DFT results

At the DFT-PBEsol level, the cesium lead antimonide CsPbSb (P6₃mc) (remark: doubtful) shows a static dielectric constant ε0 of 15.4.
According to DFT-r2SCAN, CaB₂S₄ (Cccm) has a lowest ω_opt(Γ) (< 0 if imaginary) of 87.85 cm^-1, a lattice thermal conductivity at 300 K, averaged over x, y and z of 9.139 W m-1 K-1 and a direction-averaged lattice contribution to the thermal conductivity at 300 K with every element isotopically pure of 9.489 W m-1 K-1.
According to DFT (LDA), the aluminum gallium selenide AlGa₃Se₆ (Cm) has an orientationally averaged effective hole mass (harmonic average) of 0.398 m_e and a ΔE_mix vs. I41md Ga₂Se₃ and I41md Al₂Se₃ of 1.066 meV per atom.
At the DFT-PBEsol level, CaHgSe2 (R-3m) (remark: doubtful) shows an average high-frequency dielectric constant of 10.22 and a zero-frequency electronic refractive index (directional average) of 3.197.
According to MACE-MPA-0 (machine-learned potential), Zr3NbPd2 (P4/mmm) has a lowest ω_opt(Γ) (< 0 if imaginary) of 64.59 cm^-1.
At the DFT-r2SCAN level, the rubidium sodium thallium silicide RbNaTl₂Si₂ (P4mm) shows a ρ of 5.282 g/cm³, an average nearest-neighbor distance of 3.074 Å, a length of lattice vector a of 4.646 Å, a lattice constant c of 8.350 Å and a Tl-site bond length averaged over the 4 nearest neighbours of 2.888 Å.
According to DFT-HSE06, the Pt-Sn compound Pt₅Sn (C2/m) has a lowest ω_opt(Γ) (< 0 if imaginary) of 63.20 cm^-1.
According to PET-OMat-S (machine-learned potential), Ba2PtAu (Amm2) has a lowest ω_opt(Γ) (< 0 if imaginary) of 50.15 cm^-1.
According to DFT-PBEsol, the hafnium titanium niobium nitride Hf₂Ti₃NbN₆ (P6̄m2) has an average volume per atom of 10.2 Å3/atom.
At the PET-OMAD-S (machine-learned potential) level, Al2AsSb (P-4m2) (+1.2% biaxial strain in the (001) plane) shows a strain energy of 2.028 meV per atom and a mean in-plane normal stress in the tension-positive convention of 1.023 GPa.
At the B3PW91 level, SiSn (P6̄m2) (+1.6% biaxial strain in the (0001) plane) shows a theoretical band gap of 0.80 eV.
According to rev-vdW-DF2, AlB2-type NbB₂ (P6/mmm) (+0.8% biaxial strain in the (10-10) plane) has an average volume per atom of 9.4 Å3/atom.